First-principles data

PET-OMat-S (machine-learned potential) gives tetragonal LaNiTi2 (space group P4/mmm) (remark: without LO-TO splitting) a maximum zone-center phonon frequency (no LO-TO splitting) of 224 1/cm. DFT-HSE06 gives TaPt (space group P4/mmm) (remark: without LO-TO splitting) a maximum zone-center phonon frequency (no LO-TO splitting) of 162 1/cm. HISS gives tetragonal Ti2W (space group I4/mmm) (under biaxial strain of -3% in the (001) plane) (remark: without LO-TO splitting) a maximum zone-center phonon frequency (no LO-TO splitting) of 275 1/cm. EAM (force field) gives rhombohedral Fe7Ni (space group R-3m) (remark: without LO-TO splitting) a maximum zone-center phonon frequency (no LO-TO splitting) of 277 1/cm. r²SCAN+D3(BJ) predicts that TiPt2S3Se3 (space group P3m1) (on the lattice of HfPt2S3Se3) (remark: without LO-TO splitting) has a maximum zone-center phonon frequency (no LO-TO splitting) of 329 1/cm. DFT-PBEsol predicts that hexagonal CdPbSSe (space group P63mc) (remark: without LO-TO splitting) has a maximum zone-center phonon frequency (no LO-TO splitting) of 280 1/cm. DFT-HSE06 predicts that tetragonal NiRhTi2 (space group P4/mmm) (constrained to the Sc2RhNi lattice) (remark: without LO-TO splitting) has a maximum zone-center phonon frequency (no LO-TO splitting) of 249 1/cm. DFT-r2SCAN predicts that monoclinic BIn2N4Sc (space group C2/m) (remark: without LO-TO splitting) has a maximum zone-center phonon frequency (no LO-TO splitting) of 699 1/cm.